{"formula": "atomic F adsorbed on TiN(111), with a full layer of F in the places of the next N", "case": "coverage of 1.08 nm⁻²", "xc": "r2SCAN+rVV10", "remark": "an idealized termination; a bond of the surface opens", "shortest F-Ti bond length between adsorbate and surface [Å]": 2.01}
{"formula": "CF₄ on unpassivated C54-TiSi₂(001)", "case": "non-dissociative adsorption, θ = 0.64 nm⁻²", "xc": "optB88-vdW", "remark": "the thin slab distorts; the surface is metastable, as it has a lower form", "shortest F-Ti bond length between adsorbate and surface [Å]": 2.51}
{"formula": "hexafluorobutadiene adsorbed on bare anatase TiO2(101)", "case": "non-dissociative adsorption, θ = 0.86 nm⁻²", "xc": "r2SCAN+rVV10", "remark": "at best metastable, as a reacted form is lower in r2SCAN+rVV10", "shortest F-Ti bond length between adsorbate and surface [Å]": 2.40, "largest change in C-F bond length on adsorption [Å]": 0.033}